At the r2SCAN level, Ba6PdCu intermetallic in P-31c shows a net moment of 0.05 μB/atom. According to r2SCAN+rVV10, Sr4La2Sb3O2 in I4/mmm has a states at the Fermi level per eV per atom of its element (Sr 4d) of 0.20, a states at the Fermi level per eV per atom of its element (La 5d) of 1.25, a states at the Fermi level per eV per atom of its element (La 4f) of 0.14, a states at the Fermi level per eV per atom of its element (Sb 5s) of 0.002, a states at the Fermi level per eV per atom of its element (Sb 5p) of 0.052 and a states at the Fermi level per eV per atom of its element (O 2p) of 0.051. At the HSE06 level, Sr3Ce2UAs6 (strontium cerium uranium arsenide) in C2/m shows a calculated band gap of 0.00 eV. According to r2SCAN, YNi3Zn2 in Cmmm has a colour CIELAB (L*) of 82, a colour CIELAB (a*) of -2, a colour CIELAB (b*) of 5 and a colour CIELAB (C*) of 5. According to r2SCAN, Th3NpN6 in R-3 has an electrons per atom (filled shells, Th 6d) of 1.8, a band centre from the valence band top (filled shells, Th 6d) of -2.41 eV, an electrons per atom (filled shells, Th 5f) of 0.6, a band centre from the valence band top (filled shells, Th 5f) of -1.48 eV, an electrons per atom (filled shells, Np 6d) of 1.9 and a band centre from the valence band top (filled shells, Np 6d) of -2.78 eV. At the r2SCAN+U level, VSb4O12 in P1 shows a net moment of 0.06 μB/atom. At the r2SCAN level, BaMg3Zn intermetallic in P21/m shows a width of hyperbolic range of 0.00 eV and a mean interband ε2 from 800 to 2500 nm of 42. According to HSE06, rhombohedral Fe-I boracite (Fe3B7O13I) has a calculated band gap of 4.06 eV. According to r2SCAN, Mg3K2SiP4 in C222 has a hole mass (along b) of 0.61 m_e, a hole mass (along a) of 0.97 m_e and a hole mass (along c) of 1.3 m_e. At the r2SCAN level, BaNiTiS3 (barium nickel titanium sulfide) in Cmcm shows an electrons per atom (filled shells, Ba 5p) of 6.0, a band centre from the Fermi level (filled shells, Ba 5p) of -13.68 eV, an electrons per atom (filled shells, Ni 3d) of 8.8, a band centre from the Fermi level (filled shells, Ni 3d) of -1.79 eV, an electrons per atom (filled shells, Ti 3d) of 2.8 and a band centre from the Fermi level (filled shells, Ti 3d) of -3.17 eV. According to r2SCAN, NdMgCu4 intermetallic in F-43m has a colour CIELAB (L*) of 82, a colour CIELAB (a*) of 2, a colour CIELAB (b*) of 7 and a colour CIELAB (C*) of 7. At the r2SCAN level, the 119Sn Mössbauer spectrum of CaAg2Sn2 in C2/m shows an isomer shift against CaSnO3 or SnO2 (Sn) of 1.88 mm/s, a quadrupole splitting (Sn) of -0.34 mm/s, a field gradient Vzz (Sn) of 4.05 ×10²¹ V/m² and a field gradient's asymmetry (Sn) of 0.04. According to r2SCAN, Sr2NiAgN (strontium nickel silver nitride) in P4/mmm has a nearest neighbours (Ni–N) of 1.80 Å, a nearest neighbours (Sr–N) of 2.71 Å and a nearest neighbours (Sr–Ag) of 3.25 Å. According to r2SCAN, CuZnP in P3m1 has a wavelength (dip in reflectance) of 390 nm and a reflectance (dip in reflectance) of 42 %. According to r2SCAN+rVV10, Au2BaSiSe4 in I222 has a hole mass (along b) of 0.25 m_e, a hole mass (along c) of 0.41 m_e and a hole mass (along a) of 1.6 m_e. At the r2SCAN level, Y2Cu4InGe3 in P-4m2 shows a bulk modulus of 103 GPa.